Rh [Fm-3m, No. 225], isolated 1.14 nm thick (100) slab, 6 monolayers by PBEsol on rescaled r²SCAN geometries (remark: not checked against measurements) → excess energy with respect to bulk at 0 K 0.414 eV/atom, (E − E_bulk)/A at 0 K (A the nominal surface area) 2.79 J m⁻²
hydroxylated monoclinic HfO2(-111), with 2.3 terminal OH and 2.3 bridging OH per nm², O atom (in HMoO3; bonded to H and Mo) of the adsorbed product of the step O-MoO2Cl* + H2O → O-MoO2(OH)* + HCl (earlier: MoO2Cl2 binds at O-H and loses Cl as HCl), coverage 0.76 per nm² by HSE06 ΔSCF on r²SCAN+rVV10 geometries (remark: not checked against measurements; the product may have lower forms) → O 1s binding energy shift relative to O bonded to Mo in gas-phase MoO2Cl2 -0.92 eV
a-In–Ga–Zn–O with cation ratio In:Ga:Zn = 2:2:1, O atom (bonded to 2 In and 2 Zn; 3.88 Å from the defect) at interstitial H (charge -1; as H on metal; nearest metals In at 1.8 Å, In at 1.9 Å, Ga at 2.7 Å, Ga at 3.2 Å and In at 3.4 Å) by LAK on r²SCAN geometries (remark: such values missed their lab check; a learned potential made the glass; usually not the lowest form at this charge) → oxygen-17 quadrupolar coupling C_Q 1.52 MHz
Bi at the coincidence interface of Cu(111) with Al-terminated α-Al2O3(0001), substituting on the most open Cu site, one solute atom per 0.72 nm², matched at 13:4 surface cells, rotated by 13.9°, Al2O3 strained by -4.2% and -4.2% by r2SCAN (remark: not checked against measurements; an idealized interface, with no sites tried inside the Al2O3; the cell's two interfaces act on each other across the thin layer) → segregation energy ΔE_seg from a bulk Cu substitutional site (negative if bound) -1.48 eV
amorphous In-Ga-Zn oxide (In:Ga:Zn = 2:1:1), O atom (bonded to 2 In and 2 Zn; 3.17 Å from the defect) at an O vacancy holding one H (charge +1; as H on metal; the missing O was bonded to 2 In and 2 Zn; nearest metals Zn at 2.0 Å, In at 2.2 Å, In at 2.2 Å, Zn at 2.5 Å and Zn at 3.5 Å) by r2SCAN (remark: not checked against measurements; a learned potential made the glass; without the cell's charged background, about 0.2 eV higher per unit of positive charge; with the core hole its sign may differ) → initial-state O 1s core-level shift (CLS) from the mean O binding energy in the defect-free film 0.23 eV, O 1s BE shift (initial state only, same atom, defective minus pristine) 0.15 eV
Cl on O's site in amorphous In-Ga oxide (In:Ga = 1:2), at an O site originally bonded to Ga at 1.83 Å, In at 2.06 Å, In at 2.15 Å by r2SCAN (remark: a learned potential made the glass; not checked against measurements; one site in one model) → O-vacancy filling reaction energy vs. ½Cl2 (q_empty = 0, q_filled = +1, E_F at CBM, favorable below zero) -1.38 eV, O-vacancy filling reaction energy vs. ½Cl2 (q_empty = +2, q_filled = +1, E_F at CBM, favorable below zero) -1.27 eV
a bilayer of PtSSe (S-Pt-Se from the bottom) on H-MoTe2 in AbA CaB stacking, sites lettered from the bottom, anions in capitals, strained to a common lattice by HSE06-D3(BJ) on r²SCAN+rVV10 geometries (remark: not checked against measurements; sensitive to the layer spacing, which this method didn't relax) → total energy relative to the AbA BcA stacking configuration 38.57 meV per unit cell
amorphous WO3 with 4.1 OH per nm² (a model of tungsten's native oxide), reaction O-H* + MoO2Cl2 → O-MoO2Cl* + HCl at a full inhibitor layer of (dimethylamino)trimethylsilane (bound by SiMe3(NMe2) + H* → SiC3H9* + C2H7N; 2.7 per nm²), 1.46 nm² cell, gas at 10 Pa by transition-state theory on r²SCAN+rVV10 (remark: not checked against measurements; from a constrained structure, not a true saddle; one patch of a glass that a learned potential made; the products lie above the transition state; with estimated vibrations) → k_B T² d ln k/dT for the reaction from the adsorbed state at 400 °C 1.22 eV, base-10 logarithm of the Arrhenius A factor for reaction from the adsorbed precursor state in s⁻¹ at 400 °C 11.8, log k (base 10, k in s⁻¹) for the surface reaction from the adsorbed state at 400 °C 2.6, log10 of the reactive uptake coefficient at 400 °C -12.5